DFT results

## Ba2SnTiO6 (P4/mmm), started as Pmm2
SCAN results
calculated electronic band gap: 2.95 eV

## ZnSnBi2 intermetallic (Pmmn, #59), +1% uniaxial strain parallel to [001]
MACE-MPA-0 (machine-learned potential) results
strain energy: 0.216 meV atom⁻¹
uniaxial stress (+ tensile, − compressive): 0.253 GPa

## Tl2TeCl4Br2 (I4/mmm)
PBEsol results
mean atomic volume: 29.1 Å³ per atom

## C6H6S6 (P21/c, #14), at p = 6 GPa
HISS results
calculated Eg (direct): 3.735 eV
directional harmonic mean hole mass ⟨1/mh*⟩⁻¹: 1.748 mₑ

## LaAu2ZnSn intermetallic (P4/nmm, #129)
r2SCAN results
a-axis lattice constant: 4.795 angstrom
lattice parameter c: 9.885 angstrom
volumetric mass density: 10.47 g/cm3
mean nearest-neighbor separation: 2.778 angstrom

## In2B3P4Sb (Cm, #8)
r2SCAN results
volumetric mass density: 4.787 g/cm3
mean nearest-neighbor separation: 2.113 angstrom
a-axis lattice constant: 11.76 angstrom
lattice parameter b: 3.635 angstrom
lattice parameter c: 9.154 angstrom
β (conventional cell): 115.9 °

## Ni6BBi2 (Fm-3m, #225)
PET-OMat-S (machine-learned potential) results
ΔHf: 0.07 eV per atom

## C2H18ZnN2O12S2 (P-1, #2), at p = 1 GPa
LDA results
directional harmonic mean hole mass ⟨1/mh*⟩⁻¹: 4.563 mₑ

## C6H4INO (P21)
rVV10 results
mean atomic volume: 12.4 Å³ per atom

## Ga2In2BAs5 (Cm, #8), -2% uniaxial strain parallel to [100]
r2SCAN results
mean atomic volume: 22.5 Å³ per atom

## CrRuIrGa intermetallic (R3m, #160)
r2SCAN results
mean atomic volume: 13.5 Å³ per atom

## titanium(II) sulfide (TiS) (P63/mmc, #194)
LDA results
second-order elastic constant C13: 120.2 GPa
second-order elastic constant C33: 347.9 GPa
second-order elastic constant C44: 191.4 GPa
Poisson's ratio from the Hill-averaged bulk and shear moduli: 0.229
longitudinal acoustic velocity (polycrystalline average): 8.128 km s⁻¹
isotropic aggregate VS: 4.818 km s⁻¹

## Cr2Au3Cu (P4/mmm), on the lattice of Cr2Co3Cu
PBEsol results
mean nearest-neighbor separation: 2.446 angstrom
average nearest-neighbor distance at the 12-coordinate Au site: 2.460 angstrom

## cesium chromium tin bromide Cs4CrSnBr12 (R-3m, #166)
LDA results
density of electronic states g(E) within roughly 0.4 eV on either side of the Fermi level: 0.668 states/eV per atom
near-EF spin polarization: 33.88 %
maximum local spin moment: 2.145 μB

## ErIrSi3 (I4mm), +1.6% uniaxial strain along [001]
r2SCAN results
magnetic moment: 0.52 Bohr magnetons per atom

## Sc4RuCu2Zn intermetallic (R-3m, #166), at the lattice parameters of Sc4RuPd2Zn
TM results
density of electronic states g(E) within roughly 0.2 eV on either side of the Fermi level: 0.687 states/eV per atom

## Fe6NiIrAl8 (I4/mmm)
PBEsol results
density of electronic states g(E) within roughly 0.4 eV on either side of the Fermi level: 0.872 states/eV per atom
near-EF spin polarization: -47.35 %
maximum local spin moment: 0.788 μB
atomic orbital magnetic moment (most magnetic element): 0.034 μB

## Zr2Fe3Ni intermetallic (R-3m, #166)
PBEsol results
remark: not the ground state
calculated electronic band gap: 0.00 eV

## B6N3As2Sb (Cm, #8)
SOGGA results
calculated electronic band gap: 0.00 eV

## titanium tin tantalum sulfide TiSnTaS6 (P3m1, #156), +0.5% uniaxial strain parallel to [11-20]
optB88-vdW results
mean atomic volume: 20.9 Å³ per atom

## tin magnesium sulfide SnMg2S3 (P3m1, #156)
PBEsol results
ΔHf: -0.97 eV per atom

## lithium iron selenide LiFeSe2 (R-3m, #166)
PBEsol results
mean atomic volume: 16.4 Å³ per atom

## V3Ta5 intermetallic (P4/mmm, #123)
HSE06 results
density of electronic states g(E) within roughly 0.2 eV on either side of the Fermi level: 1.218 states/eV per atom

## nickel digermanide (NiGe2) (C2/m, #12), +3% uniaxial strain parallel to [100]
WC results
calculated electronic band gap: 0.00 eV